{"compound": "SbSe3Sn2", "space_group": "Immm, No. 71", "method": "r2SCAN+rVV10", "unscreened Drude ħω_p [eV]": 4.49, "smallest principal Drude plasma energy ħω_p [eV]": 3.05, "lowest plasmon excitation energy [eV]": 15.94, "solar absorptivity of the opaque material [%]": 34, "fraction of daylight transmitted by a 10-nm-thick film [%]": 10, "hyperbolic window width [eV]": 0.00}
{"compound": "Pd2ZnAl", "space_group": "Fm-3m", "method": "r²SCAN", "shear modulus G [GPa]": 42.6, "Young's modulus [GPa]": 118, "Poisson's ratio σ": 0.38, "ρ [g/cc]": 9.02, "bulk modulus [GPa]": 167, "universal anisotropy": 5.3}